Calculated properties

## Ni2Mn (P-3m1, no. 164)
r²SCAN results
remark: not the ground state; doubtful
lowest optical phonon frequency at Γ (imaginary shown as negative): 142.3 1/cm

## Ba2SrBr6 (P-62m, no. 189)
SevenNet-l3i5 (machine-learned potential) results
lowest optical phonon frequency at Γ (imaginary shown as negative): 39.19 1/cm

## Sr3Bi2O8 (R-3m, no. 166)
MACE-MPA-0 (machine-learned potential) results
lowest optical phonon frequency at Γ (imaginary shown as negative): -113.7 1/cm

## Ca4N2BrI (R-3m, no. 166)
PBEsol results
lowest optical phonon frequency at Γ (imaginary shown as negative): 57.58 1/cm